First-principles data

AlGa3P3Sb (P3m1, No. 156) by r²SCAN → formation energy per atom -0.43 eV atom⁻¹
PtS2Se2Sn (P-3m1, No. 164) by HSE06+D3(BJ) → formation energy per atom -0.53 eV atom⁻¹
N2V3 (R-3c, No. 167) by MACE-MPA-0 (machine-learned potential) → formation energy per atom -1.08 eV atom⁻¹
Ba4I2STe (P2/m, No. 10) by r2SCAN+SOC → formation energy per atom -1.99 eV atom⁻¹
AsGaIn5P5 (P3m1, No. 156) by GGA-PBEsol → formation energy per atom -0.21 eV atom⁻¹
Ru5Si4Ta (P4/mmm, No. 123) by rMS-RPBEl → formation energy per atom -0.64 eV atom⁻¹
YZr2 (R-3m, No. 166) by optPBE-vdW → formation energy per atom 0.10 eV atom⁻¹
HfTa3P2 (I4mm) by r2SCAN+SOC → formation energy per atom -0.73 eV atom⁻¹
ZrPtIn5 (P4/mmm) by mBEEF (remark: doubtful: it includes the strain energy of another functional's geometry) → formation energy per atom -0.39 eV atom⁻¹
Al9NiTi2 (P-1, No. 2) by optB86b-vdW (remark: doubtful: it includes the strain energy of another functional's geometry) → formation energy per atom -0.24 eV atom⁻¹
B4NbTa2Zr (Pmm2, No. 25) by PET-MAD-S 1.6 (machine-learned potential) → formation energy per atom -0.85 eV atom⁻¹
AgCl12NbTa (P1, No. 1) by DFT-LDA (remark: doubtful: it includes the strain energy of another functional's geometry) → formation energy per atom -1.28 eV atom⁻¹